Compound; System; Functional; Cu-P distance in the transition state (breaking bond) [Å]; Magnitude of the transition state's imaginary frequency (rigid slab) [cm-1]; Net Bader charge on the adsorbate in the transition state [e]; Zero-point correction to the forward barrier [eV]
dissociation of adsorbed Cu(P(CH3)3)(acac) into Cu(acac)* and P(CH3)3* on Cu(111); acac: acetylacetonate; rev-vdW-DF2; 2.53; 56; 0.02; 0.00
reaction Cu(P(CH3)3)(Cp)* → Cu(Cp)* + P(CH3)3* on Al-terminated θ-CuAl2(001); -; rev-vdW-DF2; 2.76; 71; -1.34; -0.01